Simulation summary

Task: estimate the r2SCAN+U result for CrCsF₆Ga (#74).
Answer: valence-band effective DOS at 300 K 3.8e+20 per cm³ and energy offset ΔE to the next same-spin valence band 0.02 eV

Task: estimate the r2SCAN+U+rVV10 result for VIBr3 (Pmn21).
Answer: valence-band effective DOS at 300 K 2e+20 per cm³, energy offset ΔE to the next same-spin valence band 0.00 eV and depth of the opposite-spin valence-band top below the VBM 0.66 eV

Task: estimate the r2SCAN+rVV10 result for Cl₆K₂NpTl (#14).
Answer: valence-band effective DOS at 300 K 7.4e+20 per cm³, energy offset ΔE to the next same-spin valence band 0.00 eV and depth of the opposite-spin valence-band top below the VBM 2.16 eV

Task: estimate the DFT-r2SCAN result for Ba₂CsO₅Pu (#71).
Answer: valence-band effective DOS at 300 K 9.7e+19 per cm³, energy offset ΔE to the next same-spin valence band 0.11 eV and depth of the opposite-spin valence-band top below the VBM 1.12 eV

Task: estimate the r2SCAN+U result for Mn7SiO12 (I41/acd).
Answer: valence-band effective DOS at 300 K 1.4e+21 per cm³, energy offset ΔE to the next same-spin valence band 0.00 eV and depth of the opposite-spin valence-band top below the VBM 1.82 eV

Task: estimate the r2SCAN+U result for FeO₂₄P₆Sn₃ (#146).
Answer: valence-band effective DOS at 300 K 1.5e+21 per cm³, energy offset ΔE to the next same-spin valence band 0.00 eV and depth of the opposite-spin valence-band top below the VBM 0.05 eV

Q: What does r2SCAN+rVV10 give for C₁₀H₈Br₂Cl₂CuN₂ (#14)?
A: The valence-band effective DOS at 300 K is 1.1e+21 per cm³, the energy offset ΔE to the next same-spin valence band is 0.00 eV and the depth of the opposite-spin valence-band top below the VBM is 0.71 eV.

Q: What does DFT-r2SCAN give for LaIrSbO6 (P312)?
A: The valence-band effective DOS at 300 K is 1.3e+20 per cm³, the energy offset ΔE to the next same-spin valence band is 0.26 eV and the depth of the opposite-spin valence-band top below the VBM is 0.23 eV.

Task: estimate the r2SCAN+U result for CrLaO₆W (#163).
Answer: valence-band effective DOS at 300 K 4.1e+20 per cm³, energy offset ΔE to the next same-spin valence band 0.00 eV and depth of the opposite-spin valence-band top below the VBM 1.34 eV

Task: estimate the r2SCAN+U result for Co₃F₄O₂ (#2).
Answer: valence-band effective DOS at 300 K 3.1e+20 per cm³, energy offset ΔE to the next same-spin valence band 0.24 eV and depth of the opposite-spin valence-band top below the VBM 0.06 eV

Q: What does DFT-r2SCAN give for La2MgRuO6 (R-3)?
A: The valence-band effective DOS at 300 K is 5.1e+20 per cm³, the energy offset ΔE to the next same-spin valence band is 2.09 eV and the depth of the opposite-spin valence-band top below the VBM is 0.47 eV.

Task: estimate the r2SCAN+rVV10 result for Cs₂Pt₃S₆U (#69).
Answer: valence-band effective DOS at 300 K 1.1e+20 per cm³, energy offset ΔE to the next same-spin valence band 0.05 eV and depth of the opposite-spin valence-band top below the VBM 0.70 eV

Q: What does r2SCAN+U give for Fe4OF7 (Cm)?
A: The valence-band effective DOS at 300 K is 1.5e+21 per cm³, the energy offset ΔE to the next same-spin valence band is 0.03 eV and the depth of the opposite-spin valence-band top below the VBM is 0.41 eV.

Task: estimate the DFT-r2SCAN result for Am2Ge2O7 (Fd-3m).
Answer: valence-band effective DOS at 300 K 1.6e+21 per cm³, energy offset ΔE to the next same-spin valence band 0.00 eV and depth of the opposite-spin valence-band top below the VBM 2.85 eV

Q: What does r2SCAN+U give for Ba2CrO4 (Pnma)?
A: The valence-band effective DOS at 300 K is 3.9e+20 per cm³, the energy offset ΔE to the next same-spin valence band is 0.00 eV and the depth of the opposite-spin valence-band top below the VBM is 0.06 eV.

Q: What does DFT-r2SCAN give for OSU (#198)?
A: The valence-band effective DOS at 300 K is 4.5e+20 per cm³, the energy offset ΔE to the next same-spin valence band is 0.02 eV and the depth of the opposite-spin valence-band top below the VBM is 1.65 eV.

Q: What does r2SCAN+rVV10 give for CdCsPuS₃ (#63)?
A: The valence-band effective DOS at 300 K is 1.5e+20 per cm³, the energy offset ΔE to the next same-spin valence band is 0.01 eV and the depth of the opposite-spin valence-band top below the VBM is 1.73 eV.

Task: estimate the r2SCAN+rVV10 result for C₁₆H₂₀MnN₈O₆ (#2).
Answer: valence-band effective DOS at 300 K 8.5e+20 per cm³, energy offset ΔE to the next same-spin valence band 0.19 eV and depth of the opposite-spin valence-band top below the VBM 1.56 eV

Task: estimate the r2SCAN+rVV10 result for PuRb₃S₈Y₃ (#166).
Answer: valence-band effective DOS at 300 K 7.5e+19 per cm³, energy offset ΔE to the next same-spin valence band 0.00 eV and depth of the opposite-spin valence-band top below the VBM 0.47 eV

Task: estimate the DFT-r2SCAN result for CsHO₆P₂ (#2).
Answer: valence-band effective DOS at 300 K 2.8e+21 per cm³ and energy separation ΔE to the next valence band 0.03 eV

Q: What does r2SCAN+U give for Cl₆Li₂U (#162)?
A: The valence-band effective DOS at 300 K is 3.4e+20 per cm³, the energy offset ΔE to the next same-spin valence band is 0.01 eV and the depth of the opposite-spin valence-band top below the VBM is 1.20 eV.

Q: What does r2SCAN+U+rVV10 give for RuVCl6 (P31m)?
A: The valence-band effective DOS at 300 K is 1.8e+20 per cm³, the energy offset ΔE to the next same-spin valence band is 0.76 eV and the depth of the opposite-spin valence-band top below the VBM is 0.56 eV.

Task: estimate the r2SCAN+U result for La₂MnO₇Sb (#74).
Answer: valence-band effective DOS at 300 K 8.4e+19 per cm³, energy offset ΔE to the next same-spin valence band 0.36 eV and depth of the opposite-spin valence-band top below the VBM 1.50 eV

Q: What does r2SCAN+U give for Ac₂FeO₈Pu (#2)?
A: The valence-band effective DOS at 300 K is 3e+20 per cm³, the energy offset ΔE to the next same-spin valence band is 0.08 eV and the depth of the opposite-spin valence-band top below the VBM is 0.13 eV.

Q: What does DFT-r2SCAN give for Ti2FePdSb2 (I-42d)?
A: The valence-band effective DOS at 300 K is 1.2e+20 per cm³, the energy offset ΔE to the next same-spin valence band is 0.00 eV and the depth of the opposite-spin valence-band top below the VBM is 0.15 eV.

Q: What does r2SCAN+U give for Ba₂CrO₆Pu (#225)?
A: The valence-band effective DOS at 300 K is 4.9e+20 per cm³, the energy offset ΔE to the next same-spin valence band is 0.00 eV and the depth of the opposite-spin valence-band top below the VBM is 0.04 eV.

Task: estimate the DFT-r2SCAN result for Cs3AmSb2O6 (P-3m1).
Answer: valence-band effective DOS at 300 K 8.2e+20 per cm³, energy offset ΔE to the next same-spin valence band 0.00 eV and depth of the opposite-spin valence-band top below the VBM 1.58 eV

Task: estimate the r2SCAN+rVV10 result for Np₃Se₈Tl₄Y (#166).
Answer: valence-band effective DOS at 300 K 4.1e+19 per cm³, energy offset ΔE to the next same-spin valence band 0.00 eV and depth of the opposite-spin valence-band top below the VBM 0.75 eV

Task: estimate the r2SCAN+U result for Sc2V2O7 (Fd-3m).
Answer: valence-band effective DOS at 300 K 4.7e+20 per cm³, energy offset ΔE to the next same-spin valence band 0.00 eV and depth of the opposite-spin valence-band top below the VBM 1.11 eV

Q: What does r2SCAN+rVV10 give for Ca(XeF2)4(AsF6)2 (P21)?
A: The valence-band effective DOS at 300 K is 1.9e+21 per cm³ and the energy separation ΔE to the next valence band is 0.00 eV.

Task: estimate the DFT-r2SCAN result for Bi₃CmO₆ (#146).
Answer: valence-band effective DOS at 300 K 4.5e+19 per cm³, energy offset ΔE to the next same-spin valence band 0.11 eV and depth of the opposite-spin valence-band top below the VBM 0.07 eV

Task: estimate the r2SCAN+U result for MgCm₂VO₆ (#12).
Answer: valence-band effective DOS at 300 K 3.2e+20 per cm³, energy offset ΔE to the next same-spin valence band 1.18 eV and depth of the opposite-spin valence-band top below the VBM 1.00 eV